Simulation summary

Formula & Space group & Theory & Remark & Result \\
\hline
B2 YbZn & Pm-3m & TPSS & 4f levels left out & calculated energy gap 0.00 eV \\
MgSc2Se4 & I-4 & HSE & - & formation enthalpy -1.57 eV atom⁻¹ \\
tetragonal Ti2Zr2O & P4/mmm & GGA-PBEsol & - & V/N 16.2 A^3/atom \\
MnCuZn6 & Fm-3m & GGA-PBEsol & not the ground state & net spin moment 0.25 Bohr magnetons per atom \\